Computed values

Crystal, System, Theory, Remark, "Common logarithm of the rate constant of the forward reaction in s⁻¹ per site, at 200 °C and unit coverages", "Common logarithm of the rate constant of the forward reaction in s⁻¹ per site, at 300 °C and unit coverages", "Common logarithm of the rate constant of the forward reaction in s⁻¹ per site, at 400 °C and unit coverages", "log10 of the reverse rate coefficient in s⁻¹ per surface site at 300 °C, for unit coverages of the reacting species"
the reaction Ru(Me-amd)* + O* → Ru(CH3NC(CH3)NCH2)* + OH* on Ru(10-15), "Me-amd: N,N'-dimethylacetamidinate", harmonic transition-state theory on optB88-vdW//rev-vdW-DF2, the same calculation in rev-vdW-DF2 missed its lab check on barriers, -3.1, -0.3, 1.7, 0.3
SiF(a) + H(a) → HF(a) + Si(a) on Mo(110), -, harmonic transition-state theory on r2SCAN+rVV10//rev-vdW-DF2, the same calculation in rev-vdW-DF2 missed its lab check on barriers, -15.6, -10.4, -6.8, 6.6